Computed values

[r2SCAN] monoclinic YIrO4(100) surface in P21/c, terminated by O over Y, O and IrO: surface energy per unit area = 1.1 J/m^2
[r2SCAN+rVV10] Ba3Pd in Cmcm: volume = 45 A^3/atom
[HSE06] CdAlSbTe in R3m, C on Sb's site: acceptor level (−1/0) above Ev = 0.05 eV, acceptor level (−1/0) below Ec = 1.73 eV
[r2SCAN] 3C-SrIrO3(001) surface, terminated by a half-occupied layer of Sr2Ir2 over O: sphere-integrated magnetic moment of the topmost iridium atoms = 0.30 μB